1. CsNbO3 [P4mm]: HSE06 theoretical smallest direct band-gap energy Eg,dir 4.06 eV
2. Zn15Hf16SnO48 [R3]: HSE06 theoretical electronic band gap 3.08 eV
3. Nb12WO33 [C2]: HSE06 theoretical electronic band gap 3.44 eV
4. SrLaScSiO6 [R3]: r²SCAN formation energy from the elements -3.49 eV per atom
5. Cs3W2N5 [P-3m1]: r²SCAN bulk elastic modulus 44 GPa
6. Hf3O [R-3c], (21-31) surface: r²SCAN surface energy σ 2.18 J/m^2
7. InNHF [P-3m1]: HSE06+D3 cell volume per atom 11.6 A^3/atom
8. Hf2Sn [Pnma], (101) surface: r²SCAN surface energy σ 1.71 J/m^2